First-principles data

At the GGA-PBEsol level, MoW2Si6 (C222) (ε_biax = +2.4% in the (100) plane) shows an elastic strain energy of 23.54 meV/atom and an average in-plane stress (tensile positive) of 11.35 GPa. At the PET-OMat-S (machine-learned potential) level, Mo3C2P (R32) (ε_biax = -1% in the (0001) plane) shows an elastic strain energy of 3.382 meV/atom and an average in-plane stress (tensile positive) of -4.678 GPa.